Crystal & Symmetry & Case & Theory & Remark & Surface formation energy [J/m²] \\
\hline
NdRu2Ge2 & I4/mmm & (100) surface, 6.3 Å film & MACE-MPA-0 (machine-learned potential) & - & 1.66 \\
Y-Hf-Ni-Al compound YHfNi$_2$Al$_4$ & Amm2 & (010) surface plane, thickness t = 8.1 Å & AM05 & doubtful: it includes the strain energy of another functional's geometry & 2.06 \\
BeCu2I4 & I-42m & (101) surface, 15.8 Å film & PBEsol & - & 0.14 \\
AgBS$_2$ & C2/c & (001) surface plane, thickness t = 9.2 Å & HSE06 & - & 0.24 \\